First-principles data

RhIr<sub>7</sub> (space group Fm-3m) by r2SCAN (remark: metallic, and in good metals electrons carry most of the heat) → electronic thermal conductivity κ<sub>e</sub> at 300 K estimated using the Wiedemann-Franz law 130 W/m·K, B/G 1.60, P-wave velocity V<sub>P</sub> 5.62 km/s, speed of sound (transverse waves) 3.28 km/s, average sound velocity 3.64 km/s, Θ<sub>D</sub> 448 K, κ<sub>L</sub>,min 1.2 W/m·K
LaIr<sub>2</sub>Al<sub>2</sub> (space group I4/mmm) by r2SCAN (remark: metallic, and in good metals electrons carry most of the heat) → electronic thermal conductivity κ<sub>e</sub> at 300 K estimated using the Wiedemann-Franz law 35 W/m·K, B/G 1.99, P-wave velocity V<sub>P</sub> 4.46 km/s, speed of sound (transverse waves) 2.45 km/s, average sound velocity 2.73 km/s, Θ<sub>D</sub> 304 K, κ<sub>L</sub>,min 0.73 W/m·K
In<sub>2</sub>BiTe (space group R-3m) by r²SCAN+rVV10 (remark: metallic, and in good metals electrons carry most of the heat) → Wiedemann–Franz estimate of the electron thermal conductivity in r2SCAN at 300 K 31 W/m·K, B/G 2.49, P-wave velocity V<sub>P</sub> 3.15 km/s, speed of sound (transverse waves) 1.61 km/s, average sound velocity 1.80 km/s, Θ<sub>D</sub> 173 K, κ<sub>L</sub>,min 0.37 W/m·K
Zr<sub>2</sub>V<sub>3</sub>W (space group R-3m) by r2SCAN (remark: metallic, and in good metals electrons carry most of the heat) → Wiedemann–Franz estimate of the electron thermal conductivity in PBEsol at 300 K 13 W/m·K, B/G 4.29, P-wave velocity V<sub>P</sub> 4.63 km/s, speed of sound (transverse waves) 1.95 km/s, average sound velocity 2.21 km/s, Θ<sub>D</sub> 255 K, κ<sub>L</sub>,min 0.72 W/m·K
CaAuAl (space group P4/nmm) by r2SCAN (remark: metallic, and in good metals electrons carry most of the heat) → electronic thermal conductivity κ<sub>e</sub> at 300 K estimated using the Wiedemann-Franz law 50 W/m·K, B/G 2.11, P-wave velocity V<sub>P</sub> 4.02 km/s, speed of sound (transverse waves) 2.17 km/s, average sound velocity 2.42 km/s, Θ<sub>D</sub> 257 K, κ<sub>L</sub>,min 0.59 W/m·K
MgPdSn (space group F-43m) by r2SCAN (remark: metallic, and in good metals electrons carry most of the heat) → electronic thermal conductivity κ<sub>e</sub> at 300 K estimated using the Wiedemann-Franz law 110 W/m·K, B/G 2.83, P-wave velocity V<sub>P</sub> 4.39 km/s, speed of sound (transverse waves) 2.15 km/s, average sound velocity 2.42 km/s, Θ<sub>D</sub> 262 K, κ<sub>L</sub>,min 0.64 W/m·K
fluorite-type PtSn<sub>2</sub> (space group Fm-3m) by r2SCAN (remark: metallic, and in good metals electrons carry most of the heat) → electronic thermal conductivity κ<sub>e</sub> at 300 K estimated using the Wiedemann-Franz law 63 W/m·K, B/G 3.72, P-wave velocity V<sub>P</sub> 3.69 km/s, speed of sound (transverse waves) 1.64 km/s, average sound velocity 1.85 km/s, Θ<sub>D</sub> 195 K, κ<sub>L</sub>,min 0.48 W/m·K
Ca<sub>2</sub>ZnGa<sub>3</sub>Al<sub>4</sub> (space group P-4m2) by r2SCAN (remark: metallic, and in good metals electrons carry most of the heat) → electronic thermal conductivity κ<sub>e</sub> at 300 K estimated using the Wiedemann-Franz law 31 W/m·K, B/G 2.02, P-wave velocity V<sub>P</sub> 5.27 km/s, speed of sound (transverse waves) 2.88 km/s, average sound velocity 3.21 km/s, Θ<sub>D</sub> 354 K, κ<sub>L</sub>,min 0.84 W/m·K
Sr2Pd2In (space group C2/c) by r2SCAN (remark: metallic, and in good metals electrons carry most of the heat) → electronic thermal conductivity κ<sub>e</sub> at 300 K estimated using the Wiedemann-Franz law 27 W/m·K, B/G 2.33, P-wave velocity V<sub>P</sub> 3.64 km/s, speed of sound (transverse waves) 1.90 km/s, average sound velocity 2.13 km/s, Θ<sub>D</sub> 215 K, κ<sub>L</sub>,min 0.48 W/m·K
HoCo2Si2 (space group I4/mmm) by r2SCAN (remark: metallic, and in good metals electrons carry most of the heat) → electronic thermal conductivity κ<sub>e</sub> at 300 K estimated using the Wiedemann-Franz law 58 W/m·K, B/G 1.47, P-wave velocity V<sub>P</sub> 6.26 km/s, speed of sound (transverse waves) 3.74 km/s, average sound velocity 4.14 km/s, Θ<sub>D</sub> 508 K, κ<sub>L</sub>,min 1.3 W/m·K
Ba4RhAuZn2 (space group P-6m2) by r²SCAN+rVV10 (remark: metallic, and in good metals electrons carry most of the heat) → Wiedemann–Franz estimate of the electron thermal conductivity in r2SCAN at 300 K 10 W/m·K, B/G 3.63, P-wave velocity V<sub>P</sub> 2.25 km/s, speed of sound (transverse waves) 1.01 km/s, average sound velocity 1.14 km/s, Θ<sub>D</sub> 101 K, κ<sub>L</sub>,min 0.21 W/m·K
ScHfGa<sub>6</sub> (space group P4/mmm) by r2SCAN (remark: metallic, and in good metals electrons carry most of the heat) → electronic thermal conductivity κ<sub>e</sub> at 300 K estimated using the Wiedemann-Franz law 57 W/m·K, B/G 2.71, P-wave velocity V<sub>P</sub> 4.22 km/s, speed of sound (transverse waves) 2.10 km/s, average sound velocity 2.36 km/s, Θ<sub>D</sub> 274 K, κ<sub>L</sub>,min 0.71 W/m·K
CaGa<sub>3</sub>Al<sub>4</sub> (space group P4/mmm) by r2SCAN (remark: metallic, and in good metals electrons carry most of the heat) → electronic thermal conductivity κ<sub>e</sub> at 300 K estimated using the Wiedemann-Franz law 38 W/m·K, B/G 1.88, P-wave velocity V<sub>P</sub> 5.46 km/s, speed of sound (transverse waves) 3.04 km/s, average sound velocity 3.39 km/s, Θ<sub>D</sub> 375 K, κ<sub>L</sub>,min 0.89 W/m·K
Ta2GaB (space group P63/mmc) by r2SCAN (remark: metallic, and in good metals electrons carry most of the heat) → electronic thermal conductivity κ<sub>e</sub> at 300 K estimated using the Wiedemann-Franz law 50 W/m·K, B/G 1.57, P-wave velocity V<sub>P</sub> 5.29 km/s, speed of sound (transverse waves) 3.10 km/s, average sound velocity 3.44 km/s, Θ<sub>D</sub> 417 K, κ<sub>L</sub>,min 1.1 W/m·K
CaPd<sub>7</sub> (space group Fm-3m) by r2SCAN (remark: metallic, and in good metals electrons carry most of the heat) → electronic thermal conductivity κ<sub>e</sub> at 300 K estimated using the Wiedemann-Franz law 45 W/m·K, B/G 3.57, P-wave velocity V<sub>P</sub> 4.41 km/s, speed of sound (transverse waves) 1.99 km/s, average sound velocity 2.24 km/s, Θ<sub>D</sub> 266 K, κ<sub>L</sub>,min 0.74 W/m·K
L12 LaTl<sub>3</sub> (space group Pm-3m) by r2SCAN (remark: metallic, and in good metals electrons carry most of the heat) → electronic thermal conductivity κ<sub>e</sub> at 300 K estimated using the Wiedemann-Franz law 33 W/m·K, B/G 2.34, P-wave velocity V<sub>P</sub> 2.70 km/s, speed of sound (transverse waves) 1.41 km/s, average sound velocity 1.58 km/s, Θ<sub>D</sub> 153 K, κ<sub>L</sub>,min 0.33 W/m·K
Pt<sub>2</sub>AuZn<sub>3</sub> (space group P4/mmm) by r2SCAN (remark: metallic, and in good metals electrons carry most of the heat) → Wiedemann–Franz estimate of the electron thermal conductivity in PBEsol at 300 K 110 W/m·K, B/G 3.49, P-wave velocity V<sub>P</sub> 3.97 km/s, speed of sound (transverse waves) 1.81 km/s, average sound velocity 2.04 km/s, Θ<sub>D</sub> 248 K, κ<sub>L</sub>,min 0.70 W/m·K
SrMg<sub>2</sub>Sn<sub>2</sub> (space group I4/mmm) by r2SCAN (remark: metallic, and in good metals electrons carry most of the heat) → electronic thermal conductivity κ<sub>e</sub> at 300 K estimated using the Wiedemann-Franz law 15 W/m·K, B/G 1.80, P-wave velocity V<sub>P</sub> 4.10 km/s, speed of sound (transverse waves) 2.31 km/s, average sound velocity 2.57 km/s, Θ<sub>D</sub> 252 K, κ<sub>L</sub>,min 0.52 W/m·K
Zr6ZnTe2 (space group P-62m) by r2SCAN (remark: metallic, and in good metals electrons carry most of the heat) → electronic thermal conductivity κ<sub>e</sub> at 300 K estimated using the Wiedemann-Franz law 8.7 W/m·K, B/G 2.07, P-wave velocity V<sub>P</sub> 5.07 km/s, speed of sound (transverse waves) 2.75 km/s, average sound velocity 3.07 km/s, Θ<sub>D</sub> 327 K, κ<sub>L</sub>,min 0.75 W/m·K
Ta<sub>2</sub>Nb<sub>2</sub>C<sub>3</sub> (space group C2/m) by r2SCAN (remark: metallic, and in good metals electrons carry most of the heat) → Wiedemann–Franz estimate of the electron thermal conductivity in PBEsol at 300 K 37 W/m·K, B/G 1.74, P-wave velocity V<sub>P</sub> 6.48 km/s, speed of sound (transverse waves) 3.69 km/s, average sound velocity 4.11 km/s, Θ<sub>D</sub> 527 K, κ<sub>L</sub>,min 1.4 W/m·K
Y<sub>6</sub>ScS<sub>8</sub> (space group Fm-3m) by r2SCAN (remark: metallic, and in good metals electrons carry most of the heat) → electronic thermal conductivity κ<sub>e</sub> at 300 K estimated using the Wiedemann-Franz law 24 W/m·K, B/G 1.62, P-wave velocity V<sub>P</sub> 6.17 km/s, speed of sound (transverse waves) 3.59 km/s, average sound velocity 3.98 km/s, Θ<sub>D</sub> 423 K, κ<sub>L</sub>,min 0.94 W/m·K
Ni3S2 (space group R32) by r2SCAN (remark: metallic, and in good metals electrons carry most of the heat) → electronic thermal conductivity κ<sub>e</sub> at 300 K estimated using the Wiedemann-Franz law 40 W/m·K, B/G 2.23, P-wave velocity V<sub>P</sub> 6.04 km/s, speed of sound (transverse waves) 3.20 km/s, average sound velocity 3.58 km/s, Θ<sub>D</sub> 451 K, κ<sub>L</sub>,min 1.2 W/m·K
Er<sub>2</sub>Mg<sub>3</sub>Ru (space group P4/mmm) by r2SCAN (remark: metallic, and in good metals electrons carry most of the heat) → electronic thermal conductivity κ<sub>e</sub> at 300 K estimated using the Wiedemann-Franz law 77 W/m·K, B/G 1.61, P-wave velocity V<sub>P</sub> 4.03 km/s, speed of sound (transverse waves) 2.35 km/s, average sound velocity 2.61 km/s, Θ<sub>D</sub> 273 K, κ<sub>L</sub>,min 0.60 W/m·K
BaMgZnGa<sub>2</sub> (space group I-4m2) by r2SCAN (remark: metallic, and in good metals electrons carry most of the heat) → electronic thermal conductivity κ<sub>e</sub> at 300 K estimated using the Wiedemann-Franz law 34 W/m·K, B/G 1.40, P-wave velocity V<sub>P</sub> 4.21 km/s, speed of sound (transverse waves) 2.55 km/s, average sound velocity 2.82 km/s, Θ<sub>D</sub> 292 K, κ<sub>L</sub>,min 0.63 W/m·K
Zr<sub>4</sub>PtCu (space group I422) by r2SCAN (remark: metallic, and in good metals electrons carry most of the heat) → electronic thermal conductivity κ<sub>e</sub> at 300 K estimated using the Wiedemann-Franz law 9.2 W/m·K, B/G 5.10, P-wave velocity V<sub>P</sub> 4.34 km/s, speed of sound (transverse waves) 1.71 km/s, average sound velocity 1.94 km/s, Θ<sub>D</sub> 214 K, κ<sub>L</sub>,min 0.59 W/m·K
Ti<sub>3</sub>NbC<sub>4</sub> (space group Cmmm) by r2SCAN (remark: metallic, and in good metals electrons carry most of the heat) → electronic thermal conductivity κ<sub>e</sub> at 300 K estimated using the Wiedemann-Franz law 46 W/m·K, B/G 1.33, P-wave velocity V<sub>P</sub> 9.89 km/s, speed of sound (transverse waves) 6.06 km/s, average sound velocity 6.69 km/s, Θ<sub>D</sub> 912 K, κ<sub>L</sub>,min 2.6 W/m·K
DyOsB2 (space group Pnma) by r2SCAN (remark: metallic, and in good metals electrons carry most of the heat) → electronic thermal conductivity κ<sub>e</sub> at 300 K estimated using the Wiedemann-Franz law 4.5 W/m·K, B/G 1.60, P-wave velocity V<sub>P</sub> 5.66 km/s, speed of sound (transverse waves) 3.31 km/s, average sound velocity 3.67 km/s, Θ<sub>D</sub> 472 K, κ<sub>L</sub>,min 1.3 W/m·K
L10 TaIr by r2SCAN (remark: metallic, and in good metals electrons carry most of the heat) → Wiedemann–Franz estimate of the electron thermal conductivity in PBEsol at 300 K 52 W/m·K, B/G 2.55, P-wave velocity V<sub>P</sub> 4.80 km/s, speed of sound (transverse waves) 2.44 km/s, average sound velocity 2.73 km/s, Θ<sub>D</sub> 324 K, κ<sub>L</sub>,min 0.85 W/m·K
MgRh<sub>6</sub>GeAs<sub>3</sub> (space group P-6m2) by r2SCAN (remark: metallic, and in good metals electrons carry most of the heat) → Wiedemann–Franz estimate of the electron thermal conductivity in PBEsol at 300 K 12 W/m·K, B/G 3.17, P-wave velocity V<sub>P</sub> 5.39 km/s, speed of sound (transverse waves) 2.54 km/s, average sound velocity 2.86 km/s, Θ<sub>D</sub> 344 K, κ<sub>L</sub>,min 0.95 W/m·K
Co<sub>4</sub>Pd<sub>3</sub> (space group I4/mmm) by r2SCAN (remark: metallic, and in good metals electrons carry most of the heat) → Wiedemann–Franz estimate of the electron thermal conductivity in PBEsol at 300 K 200 W/m·K, B/G 2.33, P-wave velocity V<sub>P</sub> 5.41 km/s, speed of sound (transverse waves) 2.83 km/s, average sound velocity 3.16 km/s, Θ<sub>D</sub> 404 K, κ<sub>L</sub>,min 1.1 W/m·K
Sc<sub>2</sub>Mg<sub>2</sub>Cu<sub>3</sub> (space group R-3m) by r2SCAN (remark: metallic, and in good metals electrons carry most of the heat) → electronic thermal conductivity κ<sub>e</sub> at 300 K estimated using the Wiedemann-Franz law 25 W/m·K, B/G 2.28, P-wave velocity V<sub>P</sub> 5.01 km/s, speed of sound (transverse waves) 2.64 km/s, average sound velocity 2.95 km/s, Θ<sub>D</sub> 337 K, κ<sub>L</sub>,min 0.84 W/m·K
Sc<sub>5</sub>Pd<sub>4</sub>Si<sub>6</sub> (space group Immm) by r2SCAN (remark: metallic, and in good metals electrons carry most of the heat) → electronic thermal conductivity κ<sub>e</sub> at 300 K estimated using the Wiedemann-Franz law 14 W/m·K, B/G 1.77, P-wave velocity V<sub>P</sub> 6.51 km/s, speed of sound (transverse waves) 3.70 km/s, average sound velocity 4.11 km/s, Θ<sub>D</sub> 480 K, κ<sub>L</sub>,min 1.2 W/m·K